Computed values

Task: estimate the HSE06 hybrid DFT result for the C–vacancy complex (C$_\text{As}$–V$_\text{As}$) in zinc-blende BAs (remark: C_As–v_As(-1) can rearrange into a lower defect; v_As(-1) can rearrange into a lower defect).
Answer: binding energy (positive if they attract) (Fermi level at the conduction band's bottom) -0.12 eV

Task: estimate the r²SCAN+rVV10 with HSE06 band edges result for a C dopant on a Sb site (C$_\text{Sb}$) in Al$_{4}$SbAs$_{3}$ (No. 215).
Answer: transition level above valence band (0/-1) 0.08 eV and transition level below conduction band (0/-1) 1.28 eV

Q: What does r²SCAN with HSE06 band edges give for a P dopant on a Si site (P$_\text{Si}$) in K$_{4}$Na$_{2}$Si$_{6}$O$_{15}$ (No. 15) (site 8f at 0.07 0.25 0.89)?
A: The unpaired electrons (charge +1) is 0.00, the unpaired electrons (charge 0) is 1 and the unpaired electrons (charge -1) is 0.00.

Q: What does r²SCAN+rVV10 give for the (101) surface of InGaSb2 (I-42d) (ending in half a plane of Sb over In, from the bulk band edges)?
A: The ionization energy is 4.5 eV.

Task: estimate the HSE06 hybrid DFT result for Ag on Al's site in wurtzite AlN (P63mc).
Answer: zero phonon line (electron capture at charge -1) 3.11 eV, relaxation energy (electron capture at charge -1) 0.60 eV, mean phonon energy (electron capture at charge -1) 76 meV, lower bound on the Huang Rhys factor (electron capture at charge -1) 7.9, classical barrier to nonradiative capture (electron capture at charge -1) 2.60 eV and emission peak if radiative (electron capture at charge -1) 2.50 eV

Q: What does r2SCAN meta-GGA give for a (100)-oriented Y$_{2}$Ir$_{2}$O$_{7}$ surface (No. 227) (a half-occupied layer of Y$_{2}$Ir$_{2}$ termination above O)?
A: The outer atoms move out from slab middle (Y) is -0.39 Å and the outer atoms move out from slab middle (Ir) is -0.69 Å.

Task: estimate the r2SCAN meta-GGA result for the (0001) surface of BaGa2O4 (P6322) (ending in Ga over 3 O, from the bulk band edges).
Answer: electron affinity 3.0 eV

Task: estimate the HSE06 hybrid DFT result for a (101)-oriented CuAuAl$_{2}$Te$_{4}$ surface (No. 82) (Cu termination above Te, from the bulk band edges).
Answer: ionization energy 5.3 eV

Task: estimate the r²SCAN with HSE06 band edges result for a N dopant on an O site (N$_\text{O}$) in CaZr(SO$_{4}$)$_{3}$ (No. 161) (site 18b at 0.19 0.45 0.32, in the growth that favours it most).
Answer: formation energy with Fermi level at valence band top (charge +1) 2.46 eV, formation energy with Fermi level at valence band top (charge 0) 3.73 eV and formation energy with Fermi level at valence band top (charge -1) 6.17 eV

Task: estimate the r2SCAN meta-GGA result for a (001)-oriented La$_{2}$IrGa$_{10}$ surface (No. 139) (a half-occupied layer of Ga termination above Ga).
Answer: work function 4.2 eV

Task: estimate the r²SCAN with HSE06 band edges result for the H interstitial (H$_\text{i}$) in CuNb$_{3}$O$_{8}$ (No. 14) (in the growth that favours it most) (remark: further charges may be stable).
Answer: formation energy with Fermi level at valence band top (charge +1) 0.16 eV and formation energy with Fermi level at valence band top (charge -1) 3.79 eV

Task: estimate the HSE06 hybrid DFT result for the C–Hf complex (C$_\text{Si}$–Hf$_\text{Si}$) in beta-Si$_{3}$N$_{4}$ (No. 176) (remark: some electrons of C_Si–Hf_Si(-4) may be the host's own; C_Si–Hf_Si(-4) may not be converged; C_Si(-4) can rearrange into a lower defect; some electrons of C_Si(-4) may be the host's own; C_Si(-4) may not be converged; some electrons of Hf_Si(-2) may be the host's own).
Answer: binding energy (positive if they attract) (Fermi level at the conduction band's bottom) 0.86 eV

Task: estimate the r²SCAN with HSE06 band edges result for an O vacancy (V$_\text{O}$) in Ba$_{8}$Al$_{10}$O$_{5}$(BO$_{3}$)$_{12}$ (No. 2) (site 2i at 0.32 0.29 0.09).
Answer: transition level above valence band (+2/0) 3.00 eV, transition level below conduction band (+2/0) 3.24 eV, transition level above valence band (0/-1) 6.06 eV and transition level below conduction band (0/-1) 0.19 eV

Q: What does r²SCAN with HSE06 band edges give for Be vacancy in Be4Te3Se (P-4m2) (site 2g at 0 0.5 0.61, in the growth that favours it most) (remark: further charges may be stable)?
A: The formation energy with Fermi level in mid gap is 0.55 eV.

Task: estimate the HSE06 hybrid DFT result for a (011)-oriented CaV$_{2}$O$_{6}$·4H$_{2}$O surface (No. 2) (H termination above H (out of OH), OH$_{2}$ (out of O$_{2}$H$_{2}$), O (out of O$_{2}$H$_{2}$), H, O (out of OH), OH and Ca, from the bulk band edges).
Answer: electron affinity 2.2 eV

Task: estimate the HSE06 hybrid DFT result for the Zn–vacancy complex (Zn$_\text{In}$–V$_\text{In}$) in bixbyite In$_{2}$O$_{3}$ (No. 206).
Answer: binding energy (positive if they attract) (Zn_In(-1) + v_In(0) → Zn_In–v_In(-1)) 0.50 eV

Task: estimate the HSE06 hybrid DFT result for the La–Nb complex (La$_\text{Hf}$–Nb$_\text{Hf}$) in baddeleyite-type HfO$_{2}$ (remark: the host may rearrange around La_Hf(+1)).
Answer: binding energy (positive if they attract) (La_Hf(+1) + Nb_Hf(+1) → La_Hf–Nb_Hf(+2)) 0.12 eV

Task: estimate the r²SCAN with HSE06 band edges result for an I vacancy (V$_\text{I}$) in NdBi$_{2}$O$_{4}$I (No. 123) (remark: 4f levels left out).
Answer: transition level above valence band (+1/0) 2.04 eV and transition level below conduction band (+1/0) 0.00 eV

Q: What does r²SCAN with HSE06 band edges give for a N dopant on an O site (N$_\text{O}$) in Sr$_{2}$ScTaO$_{6}$ (No. 14) (site 4e at 0.32 0.23 0.03, in the growth that favours it most) (remark: further charges may be stable)?
A: The formation energy with Fermi level at valence band top (charge +3) is -2.26 eV, the formation energy with Fermi level at valence band top (charge +2) is -1.23 eV, the formation energy with Fermi level at valence band top (charge +1) is 0.48 eV, the formation energy with Fermi level at valence band top (charge 0) is 2.06 eV and the formation energy with Fermi level at valence band top (charge -1) is 4.03 eV.

Task: estimate the r²SCAN+rVV10 with HSE06 band edges result for interstitial Zn in Zn3BeTe4 (I-42m) (remark: further charges may be stable).
Answer: zero phonon line (hole capture at charge 0) 1.42 eV, relaxation energy (hole capture at charge 0) 0.32 eV, mean phonon energy (hole capture at charge 0) 21 meV, lower bound on the Huang Rhys factor (hole capture at charge 0) 15.5, classical barrier to nonradiative capture (hole capture at charge 0) 0.93 eV and emission peak if radiative (hole capture at charge 0) 1.10 eV

Q: What does r²SCAN+rVV10 give for Tl$_{4}$SeS (No. 12)?
A: The layer ionisation energy is 4.78 eV, the layer electron affinity is 3.29 eV, the layer thickness between outermost nuclei is 3.58 Å, the layer spacing in the crystal is 5.71 Å and the shortest contact between layers is 3.46 Å.

Task: estimate the r2SCAN meta-GGA result for Se vacancy in zinc-blende ZnSe (F-43m).
Answer: metastable transition level above valence band (+2/+1) 1.50 eV and metastable transition level above valence band (+1/0) 0.59 eV

Q: What does r²SCAN+rVV10 give for C12H12O6P2Pb (C2/c)?
A: The computed layer band gap is 4.61 eV, the computed layer least direct gap is 4.63 eV and the computed layer band gap with spin-orbit coupling is 4.60 eV.

Q: What does r²SCAN with HSE06 band edges give for a Ni dopant on a Zn site (Ni$_\text{Zn}$) in LaZnPO (No. 129) (remark: further charges may be stable)?
A: The unpaired electrons (charge 0) is 2, the unpaired electrons (charge -1) is 1 and the unpaired electrons (charge -2) is 0.00.